Simulation summary

With B3LYP-D4/C-PCM, we obtain for the intermediate in the aqueous oxidation of the Si-Si bond of Si(OH)3-SiH3 (a cluster model of silicon) by H2O2 (6 further explicit waters, etchant at 1 mol/L, multistep oxidation; at this point: adduct) a Si-Si distance (bond to the leaving group) of 2.386 Å. With B3LYP-D4/C-PCM, we obtain for the fourth transition state in the aqueous cleavage of the Si-Si bond of SiHF-Si on an edge of a ten-atom cage cut from silicon and capped with H, as on a (100) face (a cluster model of silicon) by F⁻ (3 further explicit waters, etchant at 1 mol/L, associative path; at this point: H transfer) a Si-Si distance (bond to the leaving group) of 4.262 Å and a magnitude of the imaginary frequency of 902 cm-1. With ωB97X-D3(BJ), we obtain for the gas-phase oxidative addition Ir(EtCp) + Si2H6 → Ir(EtCp)(SiH3)2 a Si-Si distance (broken bond, in the product) of 3.17 Å, a Si-Si Mayer bond order (broken bond, in the product) of 0.10, a Ir-Si distance (new bond in the product) of 2.35 Å, a Ir-Si Mayer bond order (new bond in the product) of 0.99 and a Hirshfeld charge on the Ir in the product of 0.07 e. With B3LYP-D4/C-PCM, we obtain for the intermediate in the aqueous oxidation of the Si-Si bond of Si(SiH3)(SnH3)(OH)-SiH3 (a cluster model of SiGeSn) by peracetic acid (3 further explicit waters, etchant at 1 mol/L, multistep oxidation; at this point: adduct) a Si-Si distance (bond to the leaving group) of 2.337 Å. Calculations on the prereaction complex for gas-phase formation of Rh(SiH3)2Cl(CO)2 from RhCl(CO)2 and Si2H6 by oxidative addition (OA) (calculated as a singlet) with ωB97X-D3(BJ) yield a Si-Si distance (bond that the reaction breaks) of 2.33 Å, a Si-Si Mayer bond order (bond that the reaction breaks) of 0.90, a Rh-Si distance (shorter bond that the reaction forms) of 2.50 Å, a Rh-Si Mayer bond order (shorter bond that the reaction forms) of 0.44, a Rh-Si distance (longer bond that the reaction forms) of 3.15 Å and a Rh-Si Mayer bond order (longer bond that the reaction forms) of 0.09. With ωB97X-D3(BJ), we obtain for the reactant complex of the gas-phase reaction Ru(C6H6) + Si(OH)3(Si(OH)3) → Ru(Si(OH)3)2(C6H6) (triplet; second reactant: a molecular model of an oxygen vacancy, which is an Si-Si bond; surface modeled: silica) a Si-Si distance (bond that the reaction breaks) of 2.33 Å, a Si-Si Mayer bond order (bond that the reaction breaks) of 0.86, a Ru-Si distance (shorter bond that the reaction forms) of 2.86 Å, a Ru-Si Mayer bond order (shorter bond that the reaction forms) of 0.15, a Ru-Si distance (longer bond that the reaction forms) of 3.31 Å and a Ru-Si Mayer bond order (longer bond that the reaction forms) of 0.06. Calculations on the first intermediate in the aqueous cleavage of the Si-Si bond of SiH2(SiH3)-SiH3 (a cluster model of silicon) by water (helped by NH3) (3 further explicit waters, etchant at 1 mol/L, associative path; at this point: adduct) with B3LYP-D4/C-PCM yield a Si-Si distance (bond to the leaving group) of 2.349 Å, a Si-O distance (new bond) of 1.924 Å and an angle between the new bond and the bond to the leaving group of 94 degrees. With B3LYP-D4/C-PCM, we obtain for the second transition state in the aqueous cleavage of the Si-Si bond of Si(OH)3-SiH3 (a cluster model of silicon) by F⁻ (no further explicit waters, etchant at 1 mol/L, associative path; at this point: Si-Si breaks) a Si-Si distance (bond to the leaving group) of 3.205 Å and a magnitude of the imaginary frequency of 104 cm-1.